DFT results

Calculations on Mo6SnGa [P4/mmm] with PET-MAD-S 1.6 (machine-learned potential) yield a shear modulus (VRH average) of 60.26 GPa, a Hill-averaged Young's modulus of 164.1 GPa, an elastic stiffness constant C11 of 288.1 GPa, an elastic stiffness constant C12 of 143.9 GPa, an elastic stiffness constant C13 of 161.0 GPa and an elastic stiffness constant C33 of 273.6 GPa. Calculations on Lu2ZnGe2 [Immm] with HSE12s+SOC yield a DOS near E_F (about ±0.2 eV) of 0.525 states/eV per atom.